First-principles data

r2SCAN meta-GGA run on LaRhBN in No. 129 finished: N(E) within ~0.4 eV of EF = 0.189 states/eV per atom
r²SCAN+SOC run on Sc4SiAsS2 in No. 10, P_{As} center, 1 of 4 replaced finished: N(E) within ~0.4 eV of EF = 0.267 states/eV per atom
DFT (PBEsol) run on GdPdBi, thin (110)-oriented layer, ca. 12 Å thick, outermost gadolinium exchanged for yttrium finished: highest spin magnetic moment among all atomic sites = 6.943 μ_B
N12 run on BaCuN in P42/mmc, neutral Ba vacancy, 24-atom cell, from the pure elements finished: E_form = 3.37 eV